Calculated properties

[LDA] InAlO3 (R3m): computed lowest direct bandgap = 2.407 eV
[LDA (VWN)] PbSc₂ZrO₆ (No. 123): computed band gap = 0.91 eV
[rev-vdW-DF2] Ge₂SbGaTe₅ (No. 156), (0001)-plane biaxial strain: +3%: E_strained − E_unstrained = 9.154 meV per atom, mean in-plane stress σ∥ (positive = tensile) = 1.751 GPa
[PBEsol] anatase-type SnO2 (I41/amd) (remark: without LO-TO splitting): highest-frequency Γ mode without LO–TO splitting = 722 cm^-1 [expt.: SnO2 (rutile, P42/mnm): highest zone-centre phonon 777 cm⁻¹ (single crystal, B2g mode)]